formula & system & theory & remark & BDE at 0 K [eV] \\
\hline
dissociation of gaseous Pt(CO)2(NH3) into Pt(CO)(NH3) and CO & - & B2GP-PLYP-D3(BJ)//ωB97X-D3(BJ) & not checked against measurements & 0.66 \\
gas-phase dissociation SnH3(NHMe) → SnH2(NHMe) + H & - & PBE0-D3(BJ)//ωB97X-D3(BJ) & not checked against measurements & 2.89 \\
gas-phase dissociation BCl(OiPr) → BCl + OiPr & - & r2SCAN-D4//ωB97X-D3(BJ) & not checked against measurements & 4.43 \\
dissociation of gaseous Mo(OAc)2 into Mo(OAc) and OAc & - & ωB97M-V//ωB97X-D3(BJ) & not checked against measurements & 5.53 \\
gas-phase dissociation Si(NMe2)(OMe)3 → Si(OMe)3 + NMe2 & - & ωB97M-V//ωB97X-D3(BJ) & not checked against measurements & 4.46 \\
dissociation of gaseous MoCl(CO)4 into MoCl(CO)3 and CO & - & B2GP-PLYP-D3(BJ)//ωB97X-D3(BJ) & not checked against measurements & 1.09 \\
gas-phase dissociation MgEt(OH) → Mg(OH) + C2H5 & - & B2GP-PLYP-D3(BJ)//ωB97X-D3(BJ) & not checked against measurements & 2.34 \\
the gas-phase dissociation MoCl2(CO)2 → MoCl2(CO) + CO & - & r2SCAN-D4//ωB97X-D3(BJ) & not checked against measurements; a ground state's spin is unsure & 2.13 \\
the gas-phase dissociation c-C4H8 → C4H7 (SMILES [CH]1CCC1) + H & parent molecule: cyclobutane & r2SCAN-D4//ωB97X-D3(BJ) & not checked against measurements & 3.95 \\
dissociation of gaseous Ni(C2H4)(CO) into Ni(CO) and C2H4 & - & PBE0-D3(BJ)//ωB97X-D3(BJ) & not checked against measurements & 1.73 \\
gas-phase dissociation GeMe2Et → GeMeEt + CH3 & - & r2SCAN-D4//ωB97X-D3(BJ) & not checked against measurements & 2.06 \\
gas-phase dissociation WCl5(NCMe) → WCl5 + MeCN & NCMe: acetonitrile & ωB97M-V//ωB97X-D3(BJ) & not checked against measurements & 0.81 \\
the gas-phase dissociation AlMe(NEt2) → AlMe + NEt2 & - & B2GP-PLYP-D3(BJ)//ωB97X-D3(BJ) & not checked against measurements & 2.40 \\
the gas-phase dissociation SnH2(CO) → SnH2 + CO & - & PBE0-D3(BJ)//ωB97X-D3(BJ) & not checked against measurements & 0.54 \\
dissociation of gaseous AlCl(OH) into AlCl and OH & - & PBE0-D3(BJ)//ωB97X-D3(BJ) & not checked against measurements & 3.40 \\
gas-phase dissociation ZrCp(NH2)2 → ZrCp(NH2) + NH2 & - & r2SCAN-D4//ωB97X-D3(BJ) & not checked against measurements & 4.14 \\
the gas-phase dissociation Ru(NMe2)2 → Ru(NMe2) + NMe2 & - & r2SCAN-D4//ωB97X-D3(BJ) & not checked against measurements & 2.92 \\
the gas-phase dissociation RhClBr2 → RhClBr + Br & - & CCSD(T)//ωB97X-D3(BJ) & not checked against measurements; a ground state's spin is unsure & 1.76 \\
splitting of a free Si(CF3)F molecule into neutral Si(CF3) and F fragments & - & B2GP-PLYP-D3(BJ)//ωB97X-D3(BJ) & not checked against measurements & 6.20 \\
dissociation of gaseous Se(NH2)2 into Se(NH2) and NH2 & - & r2SCAN-D4//ωB97X-D3(BJ) & not checked against measurements & 2.14 \\
gas-phase atomization of CuI to Cu + I & - & PBE0-D3(BJ)//ωB97X-D3(BJ) & not checked against measurements; includes a large, rough spin-orbit shift & 2.75 \\
gas-phase dissociation Se(OEt) → Se + OEt & - & ωB97M-V//ωB97X-D3(BJ) & not checked against measurements; a structure keeps a stray imaginary mode & 2.33 \\
gas-phase dissociation AlMe2(tBu) → AlMe(tBu) + CH3 & - & B2GP-PLYP-D3(BJ)//ωB97X-D3(BJ) & not checked against measurements & 3.43 \\
gas-phase dissociation Mo(allyl)(CO) → Mo(CO) + allyl & - & B2GP-PLYP-D3(BJ)//ωB97X-D3(BJ) & not checked against measurements; a ground state's spin is unsure; spin-contaminated & 3.36 \\